DFT results

* Ag(110) (Fm-3m) deposited on KLaTe₂(0001) (R-3m), fit 3: r2SCAN+rVV10 (remark: this method failed a lab check: work of separation) work of separation 0.281 J/m2
* ZrS₂(0001) (P-3m1) deposited on AgSbF₆(110) (Ia-3): r2SCAN+rVV10 work of separation 0.162 J/m2, shortest film–substrate distance 2.77 Å, interface dipole Δ -0.235 eV
* SrTe(100) (Fm-3m) deposited on Si(111) (Fd-3m), fit 3: r2SCAN+rVV10 shortest film–substrate distance 2.72 Å
* Ni(001) bonded to Zr-terminated SrZrO₃(101) (orthorhombic perovskite structure): r2SCAN+rVV10 interlayer distance at the interface 1.66 Å
* TaAs₂(20-1) (C2/m) deposited on Ba₂HfS₄(001) (I4/mmm): r2SCAN+rVV10 (remark: this method failed a lab check: work of separation) work of separation 0.626 J/m2
* Sr₃P₂O₈(01-15) (R-3m) deposited on CuGaSe₂(103) (I-42d): r2SCAN+rVV10 work of separation 0.947 J/m2, shortest film–substrate distance 1.97 Å, interface dipole Δ -1.72 eV
* Cu₂GeTe₃(101) (Imm2) deposited on SrSiO₃(10-1) (C2/c): r2SCAN+rVV10 shortest film–substrate distance 1.96 Å, interface dipole Δ 0.403 eV
* SiO₂(110) (I-42d) deposited on SiSe₂(110) (Ibam): r2SCAN+rVV10 work of separation 0.295 J/m2, shortest film–substrate distance 1.64 Å, interface dipole Δ -0.969 eV
* PtSn₂(111) (Fm-3m) deposited on BaTiO₃(210) (P4mm): r2SCAN+rVV10 shortest film–substrate distance 2.08 Å, interface dipole Δ 2.22 eV
* Cu(100) (Fm-3m) deposited on TlI(010) (Cmcm): r2SCAN+rVV10 shortest film–substrate distance 2.68 Å, interface dipole Δ 0.975 eV
* GaSb(111)A (F-43m) deposited on Ge₄As₂Te₇(0001) (R-3m): r2SCAN+rVV10 work of separation 0.400 J/m2, shortest film–substrate distance 2.72 Å, interface dipole Δ 0.133 eV
* Ir(111) bonded to Hf-terminated SrHfO₃(101) (orthorhombic perovskite structure): r2SCAN+rVV10 with HSE06 band edges E_c − E_F at the interface 3.14 eV
* ML Bi₂Se₃/Ta(100) interface: r2SCAN+rVV10 (remark: the sheet didn't stay whole) unrelaxed separation energy per unit area 5.02 J/m2, equilibrium interlayer distance d_eq 1.68 Å, contact work function 3.85 eV, vacuum level with the sheet relative to that without it 1.15 eV
* Pt(001) on Sr-ended SrZrO3(010) (orthorhombic perovskite structure): r2SCAN+rVV10 interlayer distance at the interface 2.37 Å
* Mg₃MoO₆ in R3: DD-r2SCANH with spin-orbit coupling minimum direct energy gap less the fundamental gap with the dielectric-dependent hybrid DD-r²SCANH 0.15 eV
* Pt(100) (Fm-3m)/RuAs₂(101) (Pnnm) interface: r2SCAN+rVV10 with HSE06 band edges (remark: this method failed a lab check: a barrier's change between two metals on one substrate) E_c − E_F at the interface 0.485 eV, E_F − E_v at the interface 0.513 eV
* ML α-In₂Se₃ (tetrahedral In down)/ZrSiS interface: r2SCAN+rVV10 with HSE06 band edges (remark: this method failed a lab check: a barrier's change between two contacts, against spectra) E_c − E_F at the interface 0.764 eV, E_F − E_v at the interface 0.774 eV
* P63/mmc Co(0001) on P4/nmm PrOI(001), fit 2: r2SCAN+rVV10 shortest film–substrate distance 2.76 Å, interface dipole Δ 1.44 eV
* CoAl(110) (Pm-3m) deposited on W(110) (Im-3m): r2SCAN+rVV10 work of separation 5.17 J/m2, shortest film–substrate distance 2.55 Å, ΔΦ (film relative to the substrate) 0.0426 eV
* InAlAs (In content 68.75%)/AlGaAs (Al content 18.75%) heterojunction on In₀.₇₅Ga₀.₂₅P(001): HSE06 + spin-orbit coupling conduction band lineup (second layer measured from the first layer) 0.197 eV, valence band lineup (first layer measured from the second layer) 0.00929 eV, computed energy gap of the first layer 1.03 eV, computed energy gap of the second layer 1.24 eV
* P-3m1 ZrS2(0001) on F-43m AlP(110): r2SCAN+rVV10 work of separation 0.269 J/m2, shortest film–substrate distance 2.36 Å, interface dipole Δ 0.0761 eV
* TiSe(10-10) (P6₃/mmc) deposited on WC(11-20) (P-6m2): r2SCAN+rVV10 work of separation 2.90 J/m2, shortest film–substrate distance 1.98 Å, ΔΦ (film relative to the substrate) -0.822 eV
* Nb(110) bonded to TiN(001) (rock salt structure): r2SCAN+rVV10 work of separation 2.83 J/m2, W_adh (upper limit 2 × metal surface energy) 2.83 J/m2, Young's contact angle 81.8 degrees, interlayer distance at the interface 2.17 Å
* CdSe(000-1)–Ga interface: r²SCAN specific interfacial energy 0.330 J/m2
* CuAl₂(211) (I4/mcm) deposited on LaP(100) (Fm-3m): r2SCAN+rVV10 (remark: this method failed a lab check: work of separation) work of separation 1.51 J/m2
* Nb(110) (Im-3m)/ScAl₃N₄(010) (Cm) [wurtzite (11-20)] interface: r2SCAN+rVV10 with HSE06 band edges (remark: this method failed a lab check: a barrier's change between two metals on one substrate) E_c − E_F at the interface 1.94 eV, E_F − E_v at the interface 3.10 eV
* Fm-3m Cu(100) on Fm-3m CaTe(100): r2SCAN+rVV10 shortest film–substrate distance 2.65 Å, interface dipole Δ 1.38 eV
* GaAs(110)–Li interface: r2SCAN with HSE06 band edges (remark: this method failed a lab check: a barrier's change between two contacts on one III–V crystal; this method failed a lab check: a barrier's change between two nitrides or other such compounds on Si or Ge) E_c − E_F at the interface 0.500 eV, E_F − E_v at the interface 0.725 eV
* HgCd₂O₃ in C2/m, partner: Ag(001): r2SCAN+rVV10 DFT (r2SCAN+rVV10) work of adhesion to the silver (001) surface 1.11 J/m2, ratio of work of adhesion to work of cohesion for the interface with Ag(001) (DFT, r2SCAN+rVV10) 0.43, interfacial energy γ with the silver (001) surface calculated using r2SCAN+rVV10 0.91 J/m2
* R-3c Zr3O(0001) on P-3m1 MgI2(0001): r2SCAN+rVV10 shortest film–substrate distance 3.04 Å, interface dipole Δ 1.37 eV
* ordered Sn₀.₈Ge₀.₂Te₀.₈Se₀.₂ in R3m: HSE computed energy gap 0.3 eV
* Fm-3m LiCl(100) on Pm-3m KMnF3(100): r2SCAN+rVV10 work of separation 0.552 J/m2, shortest film–substrate distance 1.93 Å, interface dipole Δ 0.307 eV